Computed values

| formula | symmetry | system | measured | method | remark | IP [eV] |
|---|---|---|---|---|---|---|
| (010)-oriented Bi$_{3}$InS$_{6}$ surface | Cmc2$_{1}$, no. 36 | terminated by 2 S, with S and 3 Bi beneath, from the bulk band edges | - | r2SCAN+rVV10 | - | 6.38 |
| Ta2NbO7F | Cmmm | (110) surface, ending in half a plane of F over O, from the bulk band edges | - | r2SCAN meta-GGA | - | 7.84 |
| (10$\bar{2}$)-oriented LaGeS$_{3}$ surface | P2$_{1}$/c, no. 14 | S-terminated, with La beneath, from the bulk band edges | - | HSE06 hybrid DFT | - | 5.56 |
| (131)-oriented Mg$_{5}$CdO$_{6}$ surface | C2/m, no. 12 | O-terminated, with Mg$_{5}$CdO$_{4}$ beneath, from the bulk band edges | - | HSE06 hybrid DFT | - | 5.54 |
| (14$\bar{5}$0)-oriented Sc$_{3}$GaO$_{6}$ surface | R$\bar{3}$, no. 148 | O-terminated, with Sc$_{3}$O$_{5}$ beneath, from the bulk band edges | - | r2SCAN meta-GGA | - | 6.33 |
| Cu2HgSiTe3Se | Cm | (010) surface, ending in CuTe over HgSiTeSe, from the bulk band edges | - | r2SCAN+rVV10 | - | 5.06 |
| (10$\bar{3}$)-oriented K$_{2}$NdP$_{2}$S$_{7}$ surface | P2$_{1}$/c, no. 14 | terminated by KS (out of K$_{4}$S$_{8}$), with half a layer of S, PS, Nd, P, half a layer of S, K$_{3}$S$_{7}$ (out of K$_{4}$S$_{8}$) and 2 S beneath, from the bulk band edges | - | r2SCAN+rVV10 | 4f levels left out | 5.50 |
| Fe3Al2Si3 | P-1 | (001) surface, ending in Si over Fe, from the bulk band edges | - | r2SCAN meta-GGA | - | 4.48 |
| (01$\bar{1}$2)-oriented FeAlF$_{6}$ surface | R$\bar{3}$, no. 148 | F-terminated, with 2 F beneath, from the bulk band edges | - | HSE06 hybrid DFT | - | 12.75 |
| (10-1) monoclinic NbBaF7 surface | P21/m, No. 11 | top layer F, then 2 F, from the bulk band edges | - | r2SCAN meta-GGA | - | 9.68 |
| (010)-oriented GaIrS surface | Pmn2$_{1}$, no. 31 | S-terminated, with Ir beneath, from the bulk band edges | - | HSE06 hybrid DFT | - | 6.99 |
| (101)-oriented Cu$_{3}$PSe$_{4}$ surface | I$\bar{4}$2m, no. 121 | terminated by half a layer of Cu, with Se and Cu beneath, from the bulk band edges | - | HSE06 hybrid DFT | - | 5.07 |
| (01$\bar{1}$)-oriented AgBSe$_{2}$ surface | P$\bar{1}$, no. 2 | Se-terminated, with B and Ag beneath, from the bulk band edges | - | r2SCAN+rVV10 | - | 5.66 |
| (10$\bar{1}$1)-oriented calcite-type FeBO$_{3}$ surface | - | terminated by half a layer of Fe, with O beneath, from the bulk band edges | - | HSE06 hybrid DFT | - | 8.83 |
| (001)-oriented Cd$_{2}$SnAs$_{4}$ surface | Pnma, no. 62 | terminated by 2 As, with 2 Cd beneath, from the bulk band edges | - | HSE06 hybrid DFT | - | 4.86 |
| BaMgCoF6 | C2/c | (111) surface, ending in F over F and Mg, from the bulk band edges | - | HSE06 hybrid DFT | - | 6.84 |
| BeAlSiO$_{4}$(OH) | P2$_{1}$/c, no. 14 | (010) surface, BeOH-terminated, with O beneath, from the bulk band edges | - | HSE06 hybrid DFT | - | 8.21 |
| Ag2Ga2Te3Se | C2 | (11-1) surface, ending in AgTe over GaTe, from the bulk band edges | - | r2SCAN+rVV10 | - | 5.19 |
| (11$\bar{2}$0)-oriented HgGa$_{4}$P$_{4}$Se surface | R3m, no. 160 | HgGa$_{4}$P$_{4}$Se-terminated, with HgGa$_{4}$P$_{4}$Se beneath, from the bulk band edges | - | r2SCAN meta-GGA | - | 5.16 |
| (101)-oriented AgGaTeSe surface | I2$_{1}$2$_{1}$2$_{1}$, no. 24 | Ag-terminated, with Se beneath, from the bulk band edges | - | HSE06 hybrid DFT | - | 5.60 |
| (110)-oriented Hg$_{2}$GeSiP$_{4}$ surface | I$\bar{4}$, no. 82 | P-terminated, with HgSi beneath, from the bulk band edges | - | r2SCAN meta-GGA | - | 5.28 |
| beta-SbO2 | C2/c | (11-1) surface, ending in O (out of SbO) over Sb (out of SbO) and O, from the bulk band edges | - | HSE06 hybrid DFT | - | 6.91 |
| Cs2KMoF6 | Fm-3m | (110) surface, ending in 2 F over Cs2KMoF2, from the bulk band edges | - | r2SCAN+U | - | 5.26 |
| (110)-oriented cubic SnWO$_{4}$ surface | - | SnO-terminated, with O beneath, from the bulk band edges | - | r2SCAN meta-GGA | - | 6.72 |
| Ag3InAl2Se6 | I-4 | (105) surface, ending in Ag over Se and Ag, from the bulk band edges | - | HSE06 hybrid DFT | - | 6.15 |
| Ba6ZrO8 | Fm-3m | (111) surface, ending in half a plane of Ba over O, from the bulk band edges | - | HSE06 hybrid DFT | - | 2.62 |
| (101)-oriented Y$_{2}$Se$_{2}$S surface | Immm, no. 71 | YSe-terminated, with S beneath, from the bulk band edges | - | HSE06 hybrid DFT | - | 4.91 |
| (20$\bar{1}$)-oriented Cu$_{2}$InGaTe$_{2}$Se$_{2}$ surface | C2, no. 5 | CuInSe$_{2}$-terminated, with Te beneath, from the bulk band edges | - | HSE06 hybrid DFT | - | 5.27 |
| (110)-oriented zinc-blende AlN surface | - | AlN-terminated, with AlN beneath, from the bulk band edges | AlN (P63mc): ionisation energy = 9.5 eV (air-exposed epitaxial film, unchanged after sputter and anneal, synchrotron ARUPS) | r2SCAN meta-GGA | - | 6.37 |
| (10$\bar{1}$)-oriented CaBiO$_{2}$F surface | P2$_{1}$/m, no. 11 | O-terminated, with CaBi beneath, from the bulk band edges | - | HSE06 hybrid DFT | - | 5.48 |
| (010)-oriented Cs$_{2}$In$_{2}$(Te$_{4}$O$_{10}$)(TeO$_{3}$)$_{2}$ surface | P$\bar{1}$, no. 2 | Te-terminated, with O beneath, from the bulk band edges | - | r2SCAN meta-GGA | - | 5.86 |
| (111)-oriented MgSO$_{4}$ surface | Cmcm, no. 63 | terminated by half a layer of Mg, with O, 2 O, S and MgO beneath, from the bulk band edges | - | HSE06 hybrid DFT | - | 9.30 |